We ran r²SCAN on CaLaON (R3m) and found that its volume per atom is 16.6 Å³/atom.
When PtCo2Rb2S4 (No. 69) is calculated with r²SCAN, the hole effective mass along [010] is 3.5 m_0, the hole eff. mass (a direction) is 9.3 m_0 and the m_h* along c is 12 m_0.
When C10H18N2O8Zn (No. 14) is calculated with r2SCAN+rVV10, the zz component of the N electric-field-gradient tensor in its principal axis system is -7.27 ×10²¹ V/m², the η_Q(N) is 0.09, the abs(C_Q) for N is 3.59 MHz, the highest NQR transition frequency for N is 2.78 MHz, the zz component of the Zn electric-field-gradient tensor in its principal axis system is -3.35 ×10²¹ V/m² and the η_Q(Zn) is 0.21.
We ran r2SCAN + SOC on TlCs (No. 70) and found that its r2SCAN+SOC band gap is 0.41 eV.
When AgSnO5As (No. 15) is calculated with r²SCAN, the abs(C_Q) for As is 12.9 MHz and the highest NQR transition frequency for As is 7.28 MHz.
When CoRh5Zn4 (P4/mmm) is calculated with r2SCAN + SOC, the Co orbital magnetic moment (spin quantization axis along c) is 0.074 Bohr magnetons and the Co orbital moment for magnetization along the a axis is 0.070 Bohr magnetons.
We ran r2SCAN+rVV10 on CuAlAt4 (I-4) and found that its mean Bader basin volume V_Bader of Cu is 18.1 Å^3, its mean Bader basin volume V_Bader of Al is 8.6 Å^3 and its mean Bader basin volume V_Bader of At is 51.0 Å^3.
We ran r²SCAN on Mo5WV2 (No. 139) and found that its R at λ = 450 nm is 57 %, its R at λ = 550 nm is 58 %, its R at λ = 633 nm is 60 % and its R at λ = 650 nm is 61 %.
When LaCeCu2O2Se2 (P4mm) is calculated with r²SCAN, the volume per atom is 17.9 Å³/atom.
When CaAg (Cmcm) is calculated with r²SCAN, the Fermi-level DOS projected onto Ca 3d orbitals (per eV per Ca atom) is 0.57 and the Fermi-level DOS projected onto Ag 4d orbitals (per eV per Ag atom) is 0.029.
When C18H26K2N2O4S4 (No. 2) is calculated with r2SCAN+rVV10, the elastic constant C44 is 9.7 GPa, the elastic constant C55 is 6.0 GPa, the elastic constant C66 is 13.8 GPa, the elastic constant C14 is -2.2 GPa, the elastic constant C15 is 2.5 GPa and the elastic constant C16 is -3.4 GPa.
We ran r²SCAN on RuYSi (No. 62) and found that its DOS at the Fermi level is 0.76 per eV per atom.